DFT-r2SCAN gives ordered Mn2Ga0.5Al0.5C [P-6m2] a volume of 11.3 Å3/atom. DFT-r2SCAN predicts that CaCuSn2 [Cmcm] has a R at λ = 450 nm of 59 %, a R at λ = 550 nm of 52 %, a R at λ = 633 nm of 53 % and a R at λ = 650 nm of 54 %. DFT-r2SCAN predicts that Ba3Cu2O6 [I4/mmm] has a mean local plus induced spin moment per Cu atom of 1.51 Bohr magnetons. DFT-r2SCAN gives CuSc6Se3S2 [C2/m] an electronic density of states at the Fermi level N(EF) of 0.33 per eV per atom. DFT-r2SCAN predicts that LaY2Pd4Ga2 [C2/m] has a bulk modulus of 96 GPa. DFT-r2SCAN gives ZrRu3Al2 [P4/mmm] a shear elastic modulus of 96.0 GPa, a Young's modulus E of 249 GPa, a Poisson's ratio ν of 0.30, a crystal density of 8.47 g/cm3, an inverse volume compressibility of 206 GPa and a universal anisotropy factor AU of 0.20. r2SCAN+rVV10 gives B2 RbBr a mean Bader charge on rubidium atoms of 0.83 e and a mean Bader charge on bromine atoms of -0.83 e. DFT-r2SCAN predicts that CaBe2Ge2 [P4/nmm] has an electronic density of states at the Fermi level N(EF) of 0.14 per eV per atom. r2SCAN+rVV10 gives Ba2Cu2UTe5 [C2/m] a heat of formation of -1.20 eV per atom. r2SCAN+rVV10 gives CsNa2BiBr6 [R3] a m* of holes parallel to the (001) plane of 5.7 m0 and a c-axis hole effective mass of 3.9 m0. r2SCAN+U predicts that MnAm2SbO7 [Imma] has a manganese site moment of 3.70 Bohr magnetons. DFT-r2SCAN predicts that Sc5Sb [P-62m] has a total ms (with SOC) of 1.07 μB per formula unit. r2SCAN+rVV10 gives C2H5ClN6PbS [P2_1/c] a Vzz at the Pb nucleus of -17.7 ×10²¹ V/m², an electric field gradient asymmetry η at the lead nucleus of 0.46, a Vzz at the S nucleus of 20.8 ×10²¹ V/m², an electric field gradient asymmetry η at the sulfur nucleus of 0.52, a magnitude of the S quadrupole coupling constant of 34.9 MHz and a maximum sulfur nuclear quadrupole resonance (NQR) frequency of 18.2 MHz. DFT-r2SCAN gives MgGaSb [Pnma] a centre of gravity of the occupied Sb 5p states with respect to the Fermi energy of -3.29 eV. r2SCAN+rVV10 shifted to the HSE06 gap gives K7O2I3 [Cmmm] a theoretical absorption onset relative to the band gap of 0.27 eV, a photon energy at which the direct absorption coefficient reaches 10 μm⁻¹ of 5.16 eV, an optical absorption coefficient for vertical transitions at a wavelength of 589 nm of 0.00 per μm and a theoretical maximum power conversion efficiency of a 0.5 μm thick solar cell from direct absorption of 9.8 %. DFT-HSE06 gives CaCdSi2O6 [P-1] a theoretical band gap of 5.32 eV. DFT-r2SCAN predicts that LaAuH [P4/nmm] has an interband contribution to ε2 at 0.5 eV of 4.0, an interband contribution to ε2 at 0.75 eV of 13, an interband contribution to ε2 at 1 eV of 11, an interband contribution to ε2 at 1.25 eV of 10, an interband contribution to ε2 at 1.5 eV of 13 and an interband contribution to ε2 at 2 eV of 7.9. DFT-r2SCAN predicts that Mg4Pt2Zn [R-3m] has a bare Drude plasma energy of 5.41 eV, a lowest bare plasma energy over all polarisations of 4.14 eV, a lowest bulk plasmon energy of 12.71 eV, a −Re(ε)/Im(ε) at a wavelength of 633 nm of 1.0, an αs (opaque sample) of 29 % and a T_lum (film thickness 10 nm) of 29 %. DFT-r2SCAN predicts that Sc4Pd2Ga [R-3m] has an interband contribution to ε2 at 3 eV of 8.2 and an interband contribution to ε2 at 5 eV of 9.2. DFT-r2SCAN predicts that Rb2Sn(OH)6 [R-3] has a shear elastic modulus of 13.3 GPa, a Young's modulus E of 35.1 GPa, a Poisson's ratio ν of 0.32, a crystal density of 3.81 g/cm3, an inverse volume compressibility of 31.8 GPa and a universal anisotropy factor AU of 1.8. DFT-r2SCAN gives Y2RhIn [P4/mmm] a σ_abs/V for a small spherical nanoparticle in water at λ = 400–700 nm of 18 μm²/μm³ and a σ_abs/V for a small spherical nanoparticle in water at λ = 700–1350 nm of 6.9 μm²/μm³. DFT-r2SCAN gives ordered Sr0.5Ca0.5Pd [Amm2] (remark: metallic, and in good metals electrons carry most of the heat) a ratio of bulk modulus to shear modulus of 2.19, a longitudinal elastic wave velocity (vl) of 3.66 km s⁻¹, a shear-wave speed cs of 1.95 km s⁻¹, a Debye velocity of 2.18 km s⁻¹, a TD of 221 K and a minimum phonon thermal conductivity of 0.49 W/(m·K). DFT-r2SCAN predicts that Ba2Sn2Ge [C2/m] has a bare plasma frequency ωpl of 2.11 eV, a Fermi-surface rms average of vF of 3.63 ×10⁵ m/s, an interconnect figure of merit ρλ of 46.2 ×10⁻¹⁶ Ω m², an ωp,min of 0.95 eV, a maximum plasma frequency of 3.30 eV and a ρ0λ along the best axis of 21.5 ×10⁻¹⁶ Ω m². DFT-r2SCAN gives ordered CaGa0.5Al1.5 [Pmm2] a bulk modulus of 44 GPa. DFT-r2SCAN gives KNa3Ag2P2 [Pm] an Ag–P nearest-neighbor distance of 2.44 angstrom, a Na–P nearest-neighbor distance of 2.95 angstrom, a dNN(Na–Na) of 3.11 angstrom and a K–P nearest-neighbor distance of 3.14 angstrom. r2SCAN+rVV10 gives RbPa3S6 [P2_1/m] a bare plasma frequency ωpl of 0.79 eV, a Fermi-surface rms average of vF of 1.03 ×10⁵ m/s, an interconnect figure of merit ρλ of 88.9 ×10⁻¹⁶ Ω m², an ωp,min of 0.35 eV, a maximum plasma frequency of 1.17 eV and a ρ0λ along the best axis of 44.1 ×10⁻¹⁶ Ω m². DFT-r2SCAN gives Sc6Ge2SbS3 [C2/m] a 44 component of the elastic stiffness tensor in Voigt notation of 70.7 GPa, a 55 component of the elastic stiffness tensor in Voigt notation of 46.7 GPa, a 66 component of the elastic stiffness tensor in Voigt notation of 48.7 GPa, a 15 component of the elastic stiffness tensor in Voigt notation of 8.8 GPa, a 25 component of the elastic stiffness tensor in Voigt notation of -5.6 GPa and a 35 component of the elastic stiffness tensor in Voigt notation of -8.3 GPa. DFT-HSE06 predicts that K2ZnSb(SH)S3 [P-1] has a theoretical band gap of 3.69 eV. r2SCAN shifted to the HSE06 gap predicts that Ba2Sn [Pnma] has a theoretical absorption onset relative to the band gap of 0.05 eV, a photon energy at which the direct absorption coefficient reaches 10 μm⁻¹ of 1.20 eV, an optical absorption coefficient for vertical transitions at a wavelength of 589 nm of 57 per μm and a theoretical maximum power conversion efficiency of a 0.5 μm thick solar cell from direct absorption of 7.6 %. r2SCAN+rVV10 gives C13H12Cl2O6Zn [P-1] a ΔE(VB1–VB2) of 0.01 eV. r2SCAN+rVV10 predicts that WO2Br2 [Cc] has a c-axis hole effective mass of 0.59 m0, a mh* normal to the bc plane of 1.5 m0 and an effective hole mass parallel to b of 12 m0. DFT-r2SCAN predicts that V5Mo2 [C2/m] has a volume of 13.9 Å3/atom.